DFT results

compound & space group & method & remark & result \\
\hline
Y3AlO & Pm-3m & HSE & without LO-TO splitting & maximum zone-center phonon frequency (no LO-TO splitting) 416 1/cm \\
La3ZnSn2 & P4/mmm & PET-MAD-S 1.6 (machine-learned potential) & without LO-TO splitting & maximum zone-center phonon frequency (no LO-TO splitting) 133 1/cm \\
ordered W$_{0.5}$Mo$_{0.5}$Si$_{2}$ & P4/nmm, No. 129 & GGA-PBEsol & - & softest optical mode frequency at q = 0 (negative if unstable) 100.6 1/cm; phonon resistivity ρ$_{ph}$ perpendicular to c at room temperature 15.55 uOhm cm; phonon resistivity ρ$_{ph}$ parallel to c at room temperature 10.93 uOhm cm; λ 0.093; 300 K electron mean free path 37.95 nm \\
strontium tantalum oxide (SrTa$_{2}$O$_{6}$) & P$\bar{3}$1m, No. 162 & MS0 & - & energy relative to the P4/mmm phase -2.88 meV/atom \\